Computed values

When Cr3Mo3Si2 in R-3 (+1% uniaxial strain along [1-100]) is calculated with r²SCAN, the volume is 13.1 Å³/atom.